Computed values

| formula | space group | functional | shear elastic modulus [GPa] | Young's modulus [GPa] | lateral contraction ratio ν | calculated density [g/cc] | bulk modulus under hydrostatic loading [GPa] | elastic anisotropy index Aᵁ |
|---|---|---|---|---|---|---|---|---|
| Ta-W-Al compound TaWAl2 | Pm | r2SCAN meta-GGA | 85.3 | 222 | 0.30 | 11 | 184 | 1.3 |
| Ba2Pd2Au | Immm | r2SCAN meta-GGA | 18.3 | 49.3 | 0.35 | 8.59 | 54.0 | 0.73 |